DFT results

r2SCAN meta-GGA predicts that orthorhombic FeMnS$_2$ (Pccm, no. 49) has a max. atomic moment of 3.94 μ_B and a magnetization of 0.00 T.
r2SCAN meta-GGA predicts that BC6 (R-3) has an E$_f$ of 0.24 eV atom⁻¹.
r2SCAN meta-GGA gives rhombohedral ReCu$_3$Ba$_4$O$_{12}$ (R$\bar{3}$m, no. 166) a max. atomic moment of 0.97 μ_B, a magnetization of 0.00 T and an energy of the lowest non-ferromagnetic order relative to the ferromagnetic state of -11 meV per magnetic atom.
r2SCAN meta-GGA gives tetragonal Mo$_4$HfSb$_4$ (I4/m, no. 87) a ρ$_{calc}$ of 9.55 g/cc, a decomposition energy (negative if stable) of 38 meV per atom, a cohesion energy of 4.46 eV atom⁻¹ and a total density of states (TDOS) at E$_F$ of 0.16 per eV per atom.
r2SCAN meta-GGA predicts that rhombohedral Ho$_4$K$_2$O$_7$ (R32, no. 155) has an E$_f$ of -3.04 eV atom⁻¹.
evGW0 gives LiCaN (Cmcm) a calculated VBM–CBM gap of 1.49 eV.
r2SCAN+rVV10 predicts that monoclinic Ag$_5$Li$_7$S$_6$ (C2, no. 5) has a volume of 17.0 Å³ per atom.
r2SCAN meta-GGA gives Na3Ba2Os2O12 (Pmm2) an E$_f$ of -1.68 eV atom⁻¹.
r2SCAN+U predicts that FeAsO4 (I-4) has a ρ$_{calc}$ of 3.03 g/cc and a decomposition energy (negative if stable) of 44 meV per atom. As measured, FeAsO4 (monoclinic, P21/c) has a density of 4.32 g/cm³ (single crystal, specific gravity).
r2SCAN+rVV10 gives tetragonal ordered LiBr$_{0.5}$Cl$_{0.5}$ (I$\bar{4}$2d, no. 122) a calculated VBM–CBM gap of 5.91 eV.
r2SCAN+rVV10 gives rhombohedral SnI$_3$ (R3, no. 146) a volume of 40.5 Å³ per atom.
r2SCAN meta-GGA predicts that Hf2Co17 (R-3m) has a max. atomic moment of 1.91 μ_B, a magnetization of 1.42 T, a Fermi-level spin polarization magnitude of 50 % and an energy of the lowest non-ferromagnetic order relative to the ferromagnetic state of 104 meV per magnetic atom.
r2SCAN meta-GGA gives tetragonal TiSi$_2$O$_6$ (I$\bar{4}$2d, no. 122) a ρ$_{calc}$ of 2.08 g/cc, a decomposition energy (negative if stable) of 74 meV per atom and a cohesion energy of 6.50 eV atom⁻¹.
DFT (PBE) predicts that trigonal Au$_2$LiNaP$_2$ (P$\bar{3}$m1, no. 164) has a calculated VBM–CBM gap of 0.00 eV.
r2SCAN+U gives monoclinic SnNiLi$_2$O$_4$ (P2/m, no. 10) a net magnetization of 0.00 μ_B/atom.
r2SCAN+U+rVV10 gives triclinic NbFeI$_6$ (P1, no. 1) a volume of 36.1 Å³ per atom.